DFT results

- amorphous InGaZnO4 of low density (5.53 g/cm³), In atom (bonded to 5 O; 3.92 Å from the defect) at an O vacancy (charge 0; the missing O was bonded to 1 In, 1 Ga and 1 Zn; nearest metals Zn at 1.4 Å, Ga at 1.7 Å, In at 1.9 Å, Zn at 2.8 Å and Zn at 3.4 Å): LAK on r2SCAN geometries (remark: such values missed their lab check, which had only other elements; a learned potential made the glass; the sign means little, as η is near 1) quadrupole coupling constant C_Q of ¹¹⁵In 245 MHz